Computed values

Formula, Symmetry, Theory, Result
NbRuSb half-Heusler, -, HSE06, calculated minimum direct energy gap 2.33 eV
AgZnGaS3, "Cm, #8", AFQMC on cohesion (with the RPA's size correction), E_coh (AFQMC) 3.47 eV/atom; relative correlation contribution to the cohesive energy 42 %
Li2Ta3N5, "C2/m, #12", "PBEsol+DMFT at 600 K, paramagnetic", mass renormalisation factor within DMFT 1.05; DMFT Sommerfeld coefficient per mole of formula units 3.7 mJ/(mol K²); DMFT local moment μ_loc (instantaneous) 1.515 Bohr magnetons; long-lived local magnetic moment (DMFT) 0.06 Bohr magnetons; DMFT bandgap Eg in the PM phase 0.0 eV
Ni2Nb8O15, C2/c, r2SCAN, calculated Eg 0.28 eV